Simulation summary

SnSi2Ge3 (P3m1), S substituting for Ge (next to 1 Ge and 3 Sn), 1 in 12
functional: DFT (LDA)
N(E) within ~0.4 eV of EF: 0.206 states/eV per atom